Calculated properties

Crystal  Symmetry  Case  Functional  Remark  Result
Br2 La1  R3m, No. 160  -  r2SCAN+D3(BJ)  -  frequency of the lowest Γ-point optical mode (negative values denote imaginary frequencies) 79.16 cm^-1
As2 Cd1 Si1  P-4m2, No. 115  -  vdW-DF2  -  Debye temperature ΘD from the average sound velocity 222.7 K
YCu4Ag  F-43m  on the lattice of YPd4Ag  PET-OMat-S (machine-learned potential)  without LO-TO splitting  ω_max(Γ) 176 cm^-1
La2CaTiO6  R-3  -  MACE-MPA-0 (machine-learned potential)  -  atomic volume 13.9 Å^3/atom
B1 Cu1 Mg1 Rh2  P4/mmm, No. 123  -  HSE  doubtful  density of states within about 0.2 eV of the Fermi energy 0.054 states/eV per atom
Cu1 Rh1 Ta6 W4  I4/mmm, No. 139  -  r²SCAN  -  density of states within about 0.4 eV of the Fermi energy 0.695 states/eV per atom; maximum zone-centre phonon frequency ω_max of the modelled cell 206.7 cm^-1; enthalpy of mixing ΔH_mix from the P4/mmm end members Ta3W2Cu and Ta3W2Rh 4.646 meV per atom
HfNi6Sb  P4/mmm  -  GGA-PBEsol  -  C33 279.9 GPa; C44 109.0 GPa; Poisson's ratio (Hill) 0.301; vL (polycrystal) 5.403 km s⁻¹; aggregate shear-wave velocity VS 2.880 km s⁻¹; Debye temperature ΘD from the average sound velocity 413.4 K
Ti6PdPb  Pm-3  -  GGA-PBEsol  -  Hill shear modulus 62.40 GPa; VRH-averaged elastic modulus E 161.8 GPa; C11 236.7 GPa; C12 80.37 GPa; C44 53.65 GPa; Poisson's ratio (Hill) 0.296